Calculated properties

Compound, Space group, Method, Result
La4Cu3Ge, Pmm2, r2SCAN, plasma frequency 1.91 eV; r.m.s. Fermi speed 2.07 ×10⁵ m/s; ρ·λ 32.0 ×10⁻¹⁶ Ω m²; minimum plasma energy ħω_p 0.85 eV; largest principal plasma frequency 2.33 eV; ρ × λ (best axis) 22.7 ×10⁻¹⁶ Ω m²
Cs2MgPo2, "Ibam, No. 72", r2SCAN+rVV10, E_above_hull 0.0 meV/atom; cohesive energy 2.75 eV atom⁻¹; calculated density 5.00 g/cc; formation energy per atom including spin-orbit coupling -1.019 eV atom⁻¹
La3Au4Zn2, "Amm2, No. 38", r2SCAN, ΔHf -0.76 eV atom⁻¹
Ca3LaIn4, R-3m, r2SCAN, real part of the relative permittivity at 633 nm -6.9; dielectric loss factor ε″ at 633 nm wavelength 21
Ca2BiTaO6, "Cmc2_1, No. 36", r2SCAN, electron occupation of the 2p subshell per oxygen atom 5.1; VBM-referenced center of mass of the occupied O 2p partial DOS -2.39 eV
ScHf4Rh5, "P4/mmm, No. 123", r2SCAN, Fermi-level density of states g(EF) in the presence of SOC 0.83 per eV per atom; E_coh (SOC) 6.36 eV atom⁻¹
Ti2NbFe3, "P4/mmm, No. 123", r2SCAN + spin-orbit coupling, magneto-crystalline anisotropy energy density K_MCA -0.24 MJ/m³; magneto-crystalline anisotropy energy E_MCA -0.042 meV per magnetic atom; spin contribution to the magnetization 0.29 T
Mg4HfAu5, P4/mmm, r2SCAN, real part of the relative permittivity at 633 nm -20; dielectric loss factor ε″ at 633 nm wavelength 16
RuPd2Pt9, "P4/mmm, No. 123", r2SCAN, Fermi-level density of states g(EF) in the presence of SOC 1.42 per eV per atom
Cu3ZnSi, "R-3m, No. 166", r2SCAN, stiffness coefficient c11 204 GPa; stiffness coefficient c12 102 GPa; stiffness coefficient c13 56.3 GPa; stiffness coefficient c33 215 GPa; stiffness coefficient c44 54.3 GPa; stiffness coefficient c14 -12.7 GPa
ordered Ta1.5Nb0.5GaC, "P3m1, No. 156", r2SCAN, electron occupation of the 5d subshell per tantalum atom 3.9; occupied Ta 5d band centre relative to EF -3.68 eV; electron occupation of the 4d subshell per niobium atom 4.1; occupied Nb 4d band centre relative to EF -3.39 eV; electron occupation of the 4s subshell per gallium atom 1.1; occupied Ga 4s band centre relative to EF -6.83 eV
Sr3AgN, "Pm-3m, No. 221", r2SCAN+rVV10, average QTAIM charge of Sr 1.28 e; average QTAIM charge of Ag -1.80 e; average QTAIM charge of N -2.04 e
Pd5InSb, P4/mmm, r2SCAN, stiffness coefficient c11 193 GPa; stiffness coefficient c12 119 GPa; stiffness coefficient c13 132 GPa; stiffness coefficient c33 191 GPa; stiffness coefficient c44 74.3 GPa; stiffness coefficient c66 61.2 GPa
Sc4CuGa, "Cm, No. 8", r2SCAN, density of states at the Fermi level 0.51 per eV per atom
cubic Laves phase HoIr2, -, r2SCAN, "ε″ (interband, 0.5 eV) 82; ε″ (interband, 0.75 eV) 75; ε″ (interband, 1 eV) 67; ε″ (interband, 1.25 eV) 50; ε″ (interband, 1.5 eV) 41; ε″ (interband, 2 eV) 36"
Sr2RuPt3Ge4, "P-4m2, No. 115", r2SCAN, stiffness coefficient c11 182 GPa; stiffness coefficient c12 84.1 GPa; stiffness coefficient c13 89.3 GPa; stiffness coefficient c33 158 GPa; stiffness coefficient c44 56.9 GPa; stiffness coefficient c66 54.9 GPa